Simulation summary

## TlAg₄₇S₂₄ (space group P2/m, No. 10)
r2SCANh results
formation enthalpy: -0.16 eV per atom

## FeB (space group Cmcm, No. 63)
DFT (r2SCAN) results
formation enthalpy: -0.27 eV per atom
measured: FeB (Pnma): formation enthalpy -71.13 kJ/mol (298 K)

## Ag3Si5As6 (space group I-43m)
r2SCAN+rVV10 results
formation enthalpy: -0.02 eV per atom

## GdAg₂₄InAl₆F₄₈ (space group P1̄, No. 2)
DFT (r2SCAN) results
formation enthalpy: -2.22 eV per atom